Si₀.₅Ge₀.₅(100)-(2×1), with one Cl on each dimer atom, etch step (*Ge)SiCl3 + Cl(g) → *Ge• + SiCl4(g) (Cl• breaking the last Si-Ge back bond, from the Si side; once the site has reacted with 2 Cl2), at a site where one Si atom starts bonded to Cl at 2.07, Cl at 2.07, Cl at 2.09, Cl at 2.68, Ge at 2.55 Å, 1.22 nm² cell | r2SCAN+rVV10 (remark: not checked against measurements; includes the strain of a crowded layer; one random arrangement of the alloy; other bonds change too; without the halogen atom's spin-orbit coupling) | energy of reaction between the separated reactants and the separated products: -4.36 eV | reaction energy from the separated reactants to the adsorbed products, before desorption: -4.68 eV
Pt(111)/amorphous ZrO₂/Pt(111) stack, O atom (bonded to 1 Pt at 2.05 Å and 2 Zr at 2.07 to 2.14 Å; 2.1 Å into the amorphous ZrO2 from the electrode's outer plane) in a stack | r2SCAN ΔSCF (remark: atoms' shifts narrowly missed their lab check; one small model of the interface; the shift's zero is unsure by a few tenths of an eV) | O 1s binding energy shift relative to the average in amorphous ZrO₂ at 3 to 5.5 Å from the metal: 0.04 eV